Simulation summary

GGA-PBE gives monoclinic Ta2WC3 (space group C2/m, monoclinic) a density of states within about 0.4 eV of the Fermi level of 0.358 states/eV per atom.
r2SCAN+SOC predicts that NbW3S8 (space group P63/mmc) has a density of states within about 0.4 eV of the Fermi level of 0.229 states/eV per atom.
GGA-PBE gives rhombohedral La3Ir8Ag (space group R3m, rhombohedral) ((0001) plane strained biaxially by +0.75%) a density of states within about 0.4 eV of the Fermi level of 0.765 states/eV per atom.
TPSS predicts that cubic CsRu2O6 (space group Fd-3m, cubic) has a density of states within about 0.4 eV of the Fermi level of 0.742 states/eV per atom.
WC predicts that Zr2CN (space group P4/mmm) (+2.4% shear strain between [110] and [001]) has a density of states within about 0.4 eV of the Fermi level of 0.267 states/eV per atom.
DFT-LDA gives monoclinic Ta5Pt3Si8 (space group Pm, monoclinic) a density of states within about 0.4 eV of the Fermi level of 0.399 states/eV per atom.
PBE+D3(BJ) predicts that monoclinic ZrTi2SnTe8 (space group C2/m, monoclinic) (-0.75% uniaxial deformation along [010]) has a density of states within about 0.4 eV of the Fermi level of 0.519 states/eV per atom, an energy relative to the unstrained cell of 0.223 meV/atom and a uniaxial stress, positive in tension of -0.314 GPa.
revTPSS gives Sb3B5N8 (space group P3m1) a density of states within about 0.4 eV of the Fermi level of 0.095 states/eV per atom.
DFT-LDA gives monoclinic Bi (space group C2/m, monoclinic) a density of states within about 0.4 eV of the Fermi level of 0.576 states/eV per atom.
PBE+D3(BJ) predicts that monoclinic MoReS2Se2 (space group Pm, monoclinic) ((001) plane strained biaxially by -1.2%) has a density of states within about 0.4 eV of the Fermi level of 0.179 states/eV per atom, an energy relative to the unstrained cell of 3.907 meV/atom and a mean in-plane stress, positive in tension of -2.843 GPa.
DFT-LDA gives trigonal Sn3Pb5Si4 (space group P3m1, trigonal) a density of states within about 0.4 eV of the Fermi level of 0.433 states/eV per atom.
r²SCAN predicts that tetragonal Mn2AuGa (space group P4/mmm, tetragonal) has a density of states within about 0.4 eV of the Fermi level of 0.385 states/eV per atom and a largest spin moment on one atom of 3.936 μB.